{"compound": "a-SiO2 (4.1 OH/nm²)", "system": "band of the O-H stretch of hydrogen-bonded OH bonded to Si (the 2nd highest in wavenumber of 3 such; one mode per cell) at the reacting site before the step O-H* + O-Hf(C5H5)(NMe2)2* → (O)2Hf(C5H5)(NMe2)* + HNMe2 (earlier: HfCp(NMe2)3 binds at O-H and loses NMe2 as HNMe2), 1.5 nm² cell", "method": "r²SCAN+rVV10", "remark": "one small patch, and a learned potential made the glass", "mean length of the stretching bonds [Å]": 0.979, "Cartesian force constant between the bond's two atoms (along the bond) [eV/Å²]": 40.7, "hydrogen-bond length from H to O [Å]": 1.68}